DFT results

Compound & Functional & Remark & Result \\
\hline
AlAs0.125Sb0.875/gallium antimonide (substrate: GaAs0.0625Sb0.9375(001)) & HSE06 + spin-orbit coupling & - & conduction band discontinuity ΔE_c (positive if higher in GaSb) -0.350 eV; valence band discontinuity ΔE_v (positive if higher in AlAs0.125Sb0.875) -0.527 eV; computed energy gap of AlAs0.125Sb0.875 1.49 eV; computed energy gap of GaSb 0.610 eV \\
β-Al1.25In0.25Ga0.5O3/β-AlIn0.25Ga0.75O3 (substrate: β-AlIn0.25Ga0.75O3(001)) & a dielectric-dependent hybrid + spin-orbit coupling & - & conduction band discontinuity ΔE_c (positive if higher in β-AlIn0.25Ga0.75O3) -0.143 eV; computed energy gap of β-Al1.25In0.25Ga0.5O3 5.96 eV; computed energy gap of β-AlIn0.25Ga0.75O3 5.75 eV \\
InAs0.375P0.625/In0.9375Ga0.0625P on InP(001) & HSE06 + spin-orbit coupling & - & conduction band discontinuity ΔE_c (positive if higher in In0.9375Ga0.0625P) 0.174 eV; valence band discontinuity ΔE_v (positive if higher in InAs0.375P0.625) 0.235 eV; computed energy gap of InAs0.375P0.625 0.956 eV; computed energy gap of In0.9375Ga0.0625P 1.36 eV \\
In0.25Ga0.75Sb/Al0.125Ga0.875Sb on In0.9375Ga0.0625As(001) & HSE06 + spin-orbit coupling & - & conduction band discontinuity ΔE_c (positive if higher in Al0.125Ga0.875Sb) 0.189 eV; valence band discontinuity ΔE_v (positive if higher in In0.25Ga0.75Sb) 0.136 eV; computed energy gap of In0.25Ga0.75Sb 0.426 eV; computed energy gap of Al0.125Ga0.875Sb 0.750 eV \\
In0.25Ga0.75As/In0.4375Al0.0625Ga0.5As0.875Sb0.125 (substrate: In0.625Ga0.375As(001)) & HSE06 + spin-orbit coupling & - & conduction band discontinuity ΔE_c (positive if higher in In0.4375Al0.0625Ga0.5As0.875Sb0.125) 0.0267 eV; valence band discontinuity ΔE_v (positive if higher in In0.25Ga0.75As) -0.00849 eV; computed energy gap of In0.25Ga0.75As 0.514 eV; computed energy gap of In0.4375Al0.0625Ga0.5As0.875Sb0.125 0.532 eV \\
In0.625Ga0.375As0.9375P0.0625/InP on InP(110) & HSE06 + spin-orbit coupling & - & conduction band discontinuity ΔE_c (positive if higher in InP) 0.317 eV; valence band discontinuity ΔE_v (positive if higher in In0.625Ga0.375As0.9375P0.0625) 0.460 eV; computed energy gap of In0.625Ga0.375As0.9375P0.0625 0.606 eV; computed energy gap of InP 1.38 eV \\
In0.3125Al0.6875As0.1875P0.8125/gallium arsenide (substrate: GaAs(110)) & HSE06 + spin-orbit coupling & - & conduction band discontinuity ΔE_c (positive if higher in GaAs) -0.0738 eV; valence band discontinuity ΔE_v (positive if higher in In0.3125Al0.6875As0.1875P0.8125) -0.725 eV; computed energy gap of In0.3125Al0.6875As0.1875P0.8125 2.10 eV; computed energy gap of GaAs 1.30 eV \\
Si0.9375Ge0.0625/silicon (substrate: Si0.90625Ge0.09375(110)) & HSE06 + spin-orbit coupling & - & conduction band discontinuity ΔE_c (positive if higher in Si) -0.0369 eV; valence band discontinuity ΔE_v (positive if higher in Si0.9375Ge0.0625) 0.0394 eV; computed energy gap of Si0.9375Ge0.0625 1.10 eV; computed energy gap of Si 1.10 eV \\
In0.9375Al0.0625As0.875Sb0.125/In0.6875Ga0.3125As0.6875Sb0.3125 (substrate: GaSb(001)) & HSE06 + spin-orbit coupling & - & conduction band discontinuity ΔE_c (positive if higher in In0.6875Ga0.3125As0.6875Sb0.3125) 0.0720 eV; valence band discontinuity ΔE_v (positive if higher in In0.9375Al0.0625As0.875Sb0.125) -0.169 eV; computed energy gap of In0.9375Al0.0625As0.875Sb0.125 0.250 eV; computed energy gap of In0.6875Ga0.3125As0.6875Sb0.3125 0.153 eV \\
In0.875Al0.125As/In0.75Al0.25As (substrate: In0.75Al0.25As(001)) & HSE06 + spin-orbit coupling & - & conduction band discontinuity ΔE_c (positive if higher in In0.75Al0.25As) 0.165 eV; valence band discontinuity ΔE_v (positive if higher in In0.875Al0.125As) 0.105 eV; computed energy gap of In0.875Al0.125As 0.581 eV; computed energy gap of In0.75Al0.25As 0.851 eV \\
GaAs0.375Sb0.625/In0.4375Al0.25Ga0.3125As0.4375Sb0.5625 (substrate: GaSb(001)) & HSE06 + spin-orbit coupling & - & conduction band discontinuity ΔE_c (positive if higher in In0.4375Al0.25Ga0.3125As0.4375Sb0.5625) 0.161 eV; valence band discontinuity ΔE_v (positive if higher in GaAs0.375Sb0.625) 0.246 eV; computed energy gap of GaAs0.375Sb0.625 0.254 eV; computed energy gap of In0.4375Al0.25Ga0.3125As0.4375Sb0.5625 0.661 eV \\
lead hafnate/lead metastannate (substrate: PbSnO3(001)) & a dielectric-dependent hybrid + spin-orbit coupling & this method failed a lab check: barrier for electrons & conduction band discontinuity ΔE_c (positive if higher in PbSnO3) -0.814 eV \\
In0.5Ga0.5As0.3125P0.6875/In0.1875Al0.0625Ga0.75P (substrate: GaAs(110)) & HSE06 + spin-orbit coupling & - & conduction band discontinuity ΔE_c (positive if higher in In0.1875Al0.0625Ga0.75P) 0.209 eV; valence band discontinuity ΔE_v (positive if higher in In0.5Ga0.5As0.3125P0.6875) 0.219 eV; computed energy gap of In0.5Ga0.5As0.3125P0.6875 1.55 eV; computed energy gap of In0.1875Al0.0625Ga0.75P 1.97 eV \\
GaSb/In0.625Ga0.375As0.625Sb0.375 on GaAs0.375Sb0.625(001) & HSE06 + spin-orbit coupling & - & conduction band discontinuity ΔE_c (positive if higher in In0.625Ga0.375As0.625Sb0.375) -0.755 eV; valence band discontinuity ΔE_v (positive if higher in GaSb) 0.345 eV; computed energy gap of GaSb 0.696 eV; computed energy gap of In0.625Ga0.375As0.625Sb0.375 0.286 eV \\
Zn0.3125Cd0.6875Se/Hg0.1875Zn0.0625Cd0.4375Mg0.3125S0.6875Se0.3125 on InP(001) & HSE06 + spin-orbit coupling & - & conduction band discontinuity ΔE_c (positive if higher in Hg0.1875Zn0.0625Cd0.4375Mg0.3125S0.6875Se0.3125) -0.0210 eV; valence band discontinuity ΔE_v (positive if higher in Zn0.3125Cd0.6875Se) 0.485 eV; computed energy gap of Zn0.3125Cd0.6875Se 1.56 eV; computed energy gap of Hg0.1875Zn0.0625Cd0.4375Mg0.3125S0.6875Se0.3125 2.02 eV \\
Si0.09375Ge0.8125Sn0.09375/gallium arsenide (substrate: GaAs(110)) & HSE06 + spin-orbit coupling & this method failed a lab check: barrier for electrons & conduction band discontinuity ΔE_c (positive if higher in GaAs) 0.0945 eV \\